First-principles data

* Si(001)-2×1 with adsorbed H on all spectator sites, band of the antisymmetric Ge-H stretch of GeH3 bonded to Ge (mixed with the antisymmetric Ge-H stretch of GeH3 bonded to Si; 2 modes per cell) at the reacting site after the step Ge2H6(g) → GeH3* + GeH3* (at neighbouring atoms of two dimers in one row (bare Si and bare Ge)), cell area 2.4 nm²: PBEsol (remark: the product may have lower forms) d_avg of the bonds involved in the stretching mode 1.537 Å
* OH-terminated α-cristobalite SiO₂(101) with 4.9 single Si-OH groups per nm², band of the Hf-O stretch of OH bonded to Hf (the 3rd highest in wavenumber of 3 such; 2 modes per cell) at the reacting site before the step Hf-O-H* + ZrCl4 → Hf-O-ZrCl3* + HCl (earlier: HfCl4 binds at O-H and loses Cl as HCl, then H2O replaces the grafted group's Cl with OH, releasing HCl (three times)), cell area 1.6 nm²: rev-vdW-DF2 d_avg of the bonds involved in the stretching mode 2.024 Å